DFT results

| formula | system | method | remark | relative energy of the parent bulk polymorph, referenced to bulk monoclinic P21/c [meV per cation] |
|---|---|---|---|---|
| unsupported 6-cation-layer HfO$_2$ (110) slab cleaved from the tetragonal P42/nmc phase | Miller indices referred to a 3.6 × 3.6 × 5.2 Å cell, 1 H$_2$O adsorbed per 26 Å² surface cell on each side | one-shot HSE06 on r2SCAN+rVV10 orbitals and geometries | not checked against measurements | 155.5 |
| unsupported 8-cation-layer ZrO$_2$ (100) slab cleaved from the tetragonal P42/nmc phase | 3.6 × 3.6 × 5.2 Å cell setting, each surface with 1 × (2 N in place of 3 O) per 37 Å² cell | HSE06 on r2SCAN+rVV10 geometries | not checked against measurements | 95.3 |
| unsupported (001) nanosheet comprising 6 cationic layers of orthorhombic Pca21-Hf$_{0.5}$Zr$_{0.5}$O$_2$ | polar axis ∥ c, alternating Hf/Zr planes, 1 H$_2$O added per face per 26 Å², +/− faces from as-cut P | PBEsol on r2SCAN+rVV10 geometries | not checked against measurements | 55.8 |